- α-cristobalite SiO₂(101) with a single-silanol density of 4.9 nm⁻², band of the Si-O stretch of OH bonded to Hf and Si (one mode per cell) at the reacting site before the step O-HfCl3* + N2H4 → O-HfCl2(NHNH2)* + HCl (earlier: HfCl4 binds at O-H and loses Cl as HCl), in-plane cell area of 1.6 nm²: rev-vdW-DF2 (remark: such values missed their lab check in r2SCAN+rVV10; less sure, as it couples to atoms that were held) harmonic wavenumber 799 cm-1